Calculated properties

| crystal | symmetry | system | functional | remark | result |
|---|---|---|---|---|---|
| RuAl intermetallic | Pm-3m, No. 221 | N interstitial migration, N surrounded by 2 Ru and 2 Al at the rate-determining saddle point for three-dimensional diffusion | DFT (r2SCAN) | - | Bader charge on N -1.53 e; nitrogen atomic volume V from Bader partitioning 10.0 Å^3 |
| Si2N2O | Cmc21 | vacancy of O next to interstitial H, charge -1 | DFT (r2SCAN) | - | Bader atomic charge at a single N site (distance to defect centre: 3.0 Å) -2.26 e; Bader atomic charge at a single Si site (distance to defect centre: 3.1 Å) 3.12 e; Bader atomic charge at a single N site (distance to defect centre: 3.2 Å) -2.31 e; Bader atomic charge at a single O site (distance to defect centre: 3.3 Å) -1.64 e; Bader atomic charge at a single Si site (distance to defect centre: 3.4 Å) 3.12 e; Bader atomic charge at a single N site (distance to defect centre: 3.4 Å) -2.31 e |
| dried amorphous SiO2, with strained, exposed Si and 1.4 free OH per nm² | - | N atom (bonded to 3 H, and to Si of the surface) of intact adsorbed NH3, coverage 0.69 per nm² | r2SCAN on r2SCAN+rVV10 geometries | one small patch, and a learned potential made the glass; the surface is metastable, as it has a lower form | atoms-in-molecules (AIM) charge on N in the ground state -1.37 e; Bader charge of N with the core hole (hole charge included) -1.38 e; Bader electrons gained by the adsorbate upon core-hole creation (overestimates the charge transfer) 0.15 |
| clean (10-10) surface of AlN | - | surface N atom (bonded to 3 Al, and to C of the adsorbate; level with the adsorbate-free surface's top heavy atom) beside intact adsorbed acetic acid, areal coverage of 1.08 per square nanometer | r2SCAN on r2SCAN+rVV10 geometries | at best metastable, as a reacted form is lower | atoms-in-molecules (AIM) charge on N in the ground state -1.95 e; Bader charge of N with the core hole (hole charge included) -1.53 e |
| wurtzite GaN | - | Ir at an interstitial site, q = +1 | DFT (r2SCAN) | - | q_Bader(N) averaged over 2 atoms 3.0 Å from the defect center -1.60 e; q_Bader(N) averaged over 3 atoms 3.4 Å from the defect center -1.60 e; Bader atomic charge at a single Ga site (distance to defect centre: 3.4 Å) 1.62 e; q_Bader(N) averaged over 2 atoms 3.6 Å from the defect center -1.58 e |
| NH2- and NH-covered beta-phase Si3N4(0001) (6.0 and 6.0 per nm², respectively) | - | surface N atom (bonded to H and Si, and to B of the adsorbate; donating an H bond to N; level with the adsorbate-free surface's top heavy atom) beside the adsorbed product of the step N-BCl2* + NH3 → N-BCl(NH2)* + HCl (earlier: BCl3 binds at N-H and loses Cl as HCl), areal coverage of 0.67 per square nanometer | r2SCAN on r2SCAN+rVV10 geometries | the product may have lower forms | atoms-in-molecules (AIM) charge on N in the ground state -2.00 e; Bader charge of N with the core hole (hole charge included) -1.60 e |
| clean CoSi2(111) surface with Si–Co–Si trilayer termination | - | N atom (bonded to N and O) of intact adsorbed N2O, areal coverage of 0.91 per square nanometer | r2SCAN on r2SCAN+rVV10 geometries | at best metastable, as a reacted form is lower | atoms-in-molecules (AIM) charge on N in the ground state 0.23 e; Bader charge of N with the core hole (hole charge included) -0.24 e; Bader electrons gained by the adsorbate upon core-hole creation (overestimates the charge transfer) 0.99 |
| clean Ir(111) | - | N atom (in C6H18N3Si; bonded to 2 C and Si, and to Ir of the surface; one of 2 alike) of reacted SiH(NMe2)3 (split into C6H18N3Si (on Ir) and H (on Ir)), areal coverage of 0.98 per square nanometer | r2SCAN on r2SCAN+rVV10 geometries | other products may be lower | atoms-in-molecules (AIM) charge on N in the ground state -1.36 e; Bader charge of N with the core hole (hole charge included) -1.27 e; Bader electrons gained by the adsorbate upon core-hole creation (overestimates the charge transfer) 0.70; spread of the N 1s initial-state shifts across like atoms (highest minus lowest) 0.05 eV |
| NH2- and H-passivated Si(100)-2×1 (one of each per dimer, NH2 lining one side of the row and H the other) | - | surface N atom (bonded to 2 H, and to Si of the adsorbate; donating an H bond to Cl, donating an H bond to N; 1.4 Å above the adsorbate-free surface's top heavy atom) beside reacted SiH2Cl2 (split into ClH4NSi (with NH2 from the slab, with no bond to the surface) and Cl (on Si)), areal coverage of 0.85 per square nanometer | r2SCAN on r2SCAN+rVV10 geometries | other products may be lower | atoms-in-molecules (AIM) charge on N in the ground state -1.68 e; Bader charge of N with the core hole (hole charge included) -1.43 e |
| bare α-Al2O3(0001) | - | N atom (bonded to H and 2 C) of intact adsorbed pyrrole, coverage 0.73 per nm² | r2SCAN on r2SCAN+rVV10 geometries | - | atoms-in-molecules (AIM) charge on N in the ground state -1.33 e; Bader charge of N with the core hole (hole charge included) -1.28 e; Bader electrons gained by the adsorbate upon core-hole creation (overestimates the charge transfer) 0.12 |
| OH-terminated amorphous InGaZnO4 (6.9 OH nm⁻²) | - | N atom (bonded to 2 C and Ta; one of 2 alike) of intact adsorbed Ta(NMe2)5, areal coverage of 0.86 per square nanometer | r2SCAN on r2SCAN+rVV10 geometries | one small patch, and a learned potential made the glass; the surface is metastable, as it has a lower form; at best metastable, as a reacted form is lower | atoms-in-molecules (AIM) charge on N in the ground state -1.25 e; Bader charge of N with the core hole (hole charge included) -1.19 e; Bader electrons gained by the adsorbate upon core-hole creation (overestimates the charge transfer) 0.11; spread of the N 1s initial-state shifts across like atoms (highest minus lowest) 0.05 eV |
| hydroxylated monoclinic HfO2(-111), with 2.3 terminal OH and 2.3 bridging OH per nm² | - | N atom (in C8H20HfN2; bonded to 2 C and Hf, and to Hf of the surface) of the adsorbed product of the step O-H* + O-Hf(NEt2)3* → (O)2Hf(NEt2)2* + HNEt2 (earlier: Hf(NEt2)4 binds at O-H and loses NEt2 as HNEt2), coverage 0.76 per nm² | r2SCAN on r2SCAN+rVV10 geometries | the product may have lower forms | atoms-in-molecules (AIM) charge on N in the ground state -1.28 e; Bader charge of N with the core hole (hole charge included) -1.20 e; Bader electrons gained by the adsorbate upon core-hole creation (overestimates the charge transfer) 0.25 |